First-principles data

## SnPtS4 (P-4m2)
optB88-vdW results
calculated energy band gap: 1.3 eV

## Ni2AgCuAl6 (P3m1)
PBEsol results
E$_{form}$: -0.4 eV/atom

## 15R-zinc sulphide, applied [1$\bar{1}$00]–[11$\bar{2}$0] shear of +2.25%
r²SCAN results
mean NN distance: 2.330 Å
minimum first-shell distance around Zn: 2.328 Å
longest center-to-vertex distance in the Zn coordination polyhedron: 2.338 Å

## Cl3 K1 Zr1 (P6_3/mmc, no. 194)
PET-OMat-S (machine-learned potential) results
E$_{form}$: -1.8 eV/atom